When a regular Si-O bond near the interface of HfO2/SiO2 on Si(001) (1.7 Å into the amorphous SiO2 from interface 1, the upper (001) face of Si against SiO2, total charge 0, reaction: among the atoms of Si-O + H2, a step that breaks Hf-H and H-H and forms O-H and Si-H) is calculated with HSE06 (remark: one path at one site in one model; not checked against measurements), the energy of the initial state relative to the neutral site alone and H2 in the gas is -0.20 eV and the energy of the final state relative to the neutral site alone and H2 in the gas is 1.74 eV.

We ran optB88-vdW//rev-vdW-DF2 on the reaction CH3CH* → CH3C* + H* on Si-terminated NiSi2(111) (remark: not checked against measurements) and found that its reaction energy (each species adsorbed separately) is 0.49 eV.

We ran r²SCAN on aluminium in Fm-3m, #225 ([111] tensile test at a constant confining pressure of 4 GPa, other stresses relaxed, stress and strain measured from the hydrostatically compressed state) (remark: past the first instability in r2SCAN) and found that its true tensile stress (at 32.5% tensile strain) is 15.7 GPa.

We ran ωB97M-V/C-PCM//B3LYP-D4 on the aqueous cleavage of the Si-N bond of Si(NHSiH3)3-NH2 (a cluster model of silicon nitride) by water (helped by ethylenediamine) (3 further explicit waters, etchant at 1 mol/L, associative path) (remark: this method missed its lab check; ωB97M-V's Si-N barriers are far below those from measured etch rates) and found that its Gibbs energy barrier at 25 °C (largest rise from the reactants or any minimum reached first) is 70.3 kJ/mol and its log10 of the Eyring rate per bond in s⁻¹ (25 °C, 1 mol/L of etchant) is 0.5.

We ran r²SCAN on an H atom (of a hydroxyl; nearest O at 1.000 and 1.61 Å; its O has In at 2.13 Å (which has 6 O), In at 2.19 Å (5 O), In at 2.30 Å (6 O)) at interstitial H (charge +1; as a hydroxyl; nearest metals Ga at 2.5 Å, In at 2.6 Å, In at 2.6 Å, In at 2.9 Å and In at 2.9 Å) in amorphous InGaO_x (In/Ga = 1/2) (remark: such values missed their lab check, which had only other elements; a learned potential made the glass; includes a lasting rearrangement of the glass) and found that its quadrupole coupling C_Q of ²H is 0.193 MHz and its field-gradient asymmetry η is 0.10.

When a ferroelectric Pca2_1 Hf0.5Zr0.5O2(001) film sandwiched between Mo(110) electrodes under short-circuit conditions (4 cation planes thick, ordered alloy, bcc Mo strained to fit the film, abrupt single-domain model, polarization counted from cubic fluorite, planes counted from the interface that the polarization points away from) is calculated with r2SCAN+rVV10 (remark: not checked against measurements), the mean cation Bader charge in cation plane 1 is 2.44 e, the mean cation Bader charge in cation plane 2 is 2.67 e, the mean cation Bader charge in cation plane 3 is 2.66 e and the mean cation Bader charge in cation plane 4 is 2.27 e.

We ran r2SCAN+rVV10 on W(NtBu)2(NMe2)2 adsorbed on hydroxylated hexagonal La2O3(0001), with 10.0 OH per nm² (adsorbed without dissociation, 0.83/nm²) (remark: one of several forms of this termination; the surface is metastable, as it has a lower form; a bond of the surface opens) and found that its shortest bond from adsorbate W to surface O is 2.13 Å, its shortest hydrogen bond (O-H···N, from the surface's H to the acceptor) is 1.77 Å, its largest change in W-N bond length on adsorption is 0.133 Å and its largest change in C-N bond length on adsorption is 0.019 Å.

We ran r2SCAN-D4/SMD//B3LYP-D4 on OH⁻ attack on a GeH3-SnH3 cluster representing GeSn with Ge–Sn bond rupture in aqueous medium (3 extra explicit H2O, [etchant] = 1 M, direct route, no adduct) (remark: this method missed its lab check; the change with temperature is unreliable) and found that its log10 of the Eyring rate per bond in s⁻¹ (80 °C, 1 mol/L of etchant) is -1.7.

We ran r2SCAN ΔSCF on an O atom (neighbours Ga at 1.98 Å (which has 5 O), Zn at 1.99 Å (4 O), In at 2.08 Å (5 O), In at 2.20 Å (6 O)) in In-Ga-Zn oxide (amorphous, 3:1:1 metal atomic ratio) (defect-free, melt-quenched sample 1) (remark: not checked against measurements; a learned potential made the glass) and found that its core-level O 1s binding-energy shift (relative to its element's mean in the defect-free film) is -0.13 eV.

We ran r2SCAN-D4/SMD//B3LYP-D4 with no outer waters on the aqueous conversion of [Ga(NH3)3(OH)(H2O)2]²⁺ (octahedral, singlet) to [Ga(NH3)3(OH)]²⁺ (tetrahedral, singlet) (atom balance closed with H2O(liq)) (remark: not checked against measurements) and found that its standard Gibbs energy change at 25 °C is 3.8 kJ/mol.

When a free-standing (010) film of 8 cation layers cut from polar orthorhombic (Pca21) HfO2 (polar axis c, bare) is calculated with HSE06 on r2SCAN+rVV10 geometries (remark: not checked against measurements; the k-mesh can miss a band edge), the ionisation energy (mean of both faces) is 8.16 eV, the electron affinity (mean of both faces) is 2.77 eV and the calculated band gap (counting any surface states) is 5.39 eV.

When H atom transfer from adsorbed SiH2Cl to the Si-terminated C54-TiSi2(111) surface, leaving SiHCl* is calculated with RPBE//rev-vdW-DF2 (remark: not checked against measurements), the reaction energy (each species adsorbed separately) is -0.25 eV.